Simulation summary

Task: estimate the r2SCAN+rVV10 result for polar Pca2₁ Hf0.5Zr0.5O2 with cation-site fractions of 12.5% Lu and 12.5% Nb (stress-free, one quasi-random Hf12Zr12Lu4Nb4O64 cell, uniform polarization reversal through the tetragonal structure).
Answer: mean anion displacement between the two polarization states, relative to the cations 0.575 Å and effective charge per anion over the polarization reversal path -1.98 e

Task: estimate the scalar-relativistic CCSD(T) result for a single gas-phase pair of neutral Ar and Sc atoms (lowest electronic state found, relative to the separate atoms) (remark: not checked against measurements).
Answer: interaction energy at a separation of 0.5 Å 851.2 eV, interaction energy at a separation of 0.6 Å 517.7 eV, interaction energy at a separation of 0.7 Å 331.2 eV, interaction energy at a separation of 0.8 Å 207.9 eV, interaction energy at a separation of 0.9 Å 131.8 eV and interaction energy at a separation of 1 Å 88.72 eV

Q: What does ωB97M-V//r2SCAN+rVV10 give for the reaction O-H* + Ru(EtCp)2 → O-Ru(EtCp)* + EtCpH (Ru(EtCp)2 = bis(ethylcyclopentadienyl)ruthenium) at a full inhibitor layer of acetylacetone (enol) (bound by Hacac + OH* → C5H7O2* + H2O; 3.0 per nm²), less one molecule per cell, on hydroxylated monoclinic ZrO2(-111) facet bearing 4.5 bridging OH groups per square nanometer (1.33 nm² cell) (remark: not checked against measurements; the reference layer relaxed to a lower form)?
A: The energy of the adsorbed products relative to the separated reactants is 1.18 eV and the energy of the separated products relative to the separated reactants is 1.27 eV.

Q: What does B2GP-PLYP-D3(BJ)//ωB97X-D3(BJ) give for the appearance of Cl⁺ from gaseous SeOCl under electron impact (co-products: SeO + 2 e⁻) (remark: not checked against measurements)?
A: The reaction threshold energy from thermochemistry at 0 K is 15.04 eV.

Task: estimate the PBEsol + Boltzmann transport with a constant relaxation time result for ZrSi2 (space group Cmcm) (r2SCAN structure, axes c < a < b) (remark: the same calculation in r2SCAN missed its lab check on Hall coefficients for a constant mean free path; a component's sign depends on the scattering that is assumed; so anisotropic that a polycrystal's value can lie far from the mean).
Answer: ordinary Hall coefficient R_0 at 295 K in a weak field parallel to a (negative for electron-like carriers) -14.9 ×10⁻¹⁰ m³/C, ordinary low-field Hall coefficient R_H for B ∥ b at 295 K (negative for electrons) -1.77 ×10⁻¹⁰ m³/C, low-field ordinary Hall coeff. (295 K, B ∥ c, n-type negative) -18.0 ×10⁻¹⁰ m³/C and direction-averaged ordinary low-field Hall coefficient R_H at 295 K (negative for electrons) -11.6 ×10⁻¹⁰ m³/C

Q: What does rev-vdW-DF2//PBE0-D3(BJ) give for the gas-phase reaction WBr4 → WBr3 + Br (remark: not checked against measurements)?
A: The 298 K enthalpy of reaction is 331.8 kJ/mol.

Task: estimate the LAK on r2SCAN geometries result for an O atom (bonded to 1 In, 2 Ga and 1 Zn; 3.37 Å from the defect) at an O vacancy holding one H (charge -1; as H on metal; the missing O was bonded to 2 In and 1 Zn; nearest metals Zn at 1.4 Å, Ga at 1.5 Å, In at 2.4 Å, Zn at 2.9 Å and Zn at 3.5 Å) in a-InGaZnO4 (cooling rate 3 K/ps) (remark: such values missed their lab check; a learned potential made the glass; metals trap two of the electrons, and in HSE06 such forms are almost never as stable as charge +1).
Answer: electric quadrupole coupling constant C_Q of the O-17 nucleus -2.02 MHz

Q: What does DFT-r2SCAN give for Nb_i in amorphous WN (relaxed from the largest voids, mean over sites) (remark: a learned potential made the glass)?
A: The Nb Bader charge at the local minimum is 1.81 e, the Bader volume of Nb at its equilibrium site is 11.8 Å3, the magnetic moment of Nb at its equilibrium site is 0.0 Bohr magnetons and the shortest Nb–X distance (X = any atom), relaxed geometry is 2.03 Å.